First-principles data

r2SCAN meta-GGA run on intermetallic PdAu₂Sn₄ (C2/m), (0 1 0) face, slab thickness = 10.4 Å finished: avg. NN distance rNN = 2.698 Å, height difference between the highest and lowest nuclei in the film = 8.480 Å, minimum nearest-neighbour distance = 2.657 Å